Simulation summary

With hybrid DFT (HSE06), we obtain for the H_i–S_As center in zinc-blende GaAs (F-43m, No. 216) (charge +1, spin 1/2, about C3v symmetry, nucleus: As with 4 Ga at 2.44 to 2.45 Å, 8.52 Å from the atom with the most spin, mean of 3 alike) (remark: this charge is never the stable one; rough, as it's sensitive to the k-mesh) a ⁷⁵As nuclear quadrupole coupling constant of -5.45 MHz and an asymmetry parameter of the electric-field-gradient (EFG) tensor of 0.14.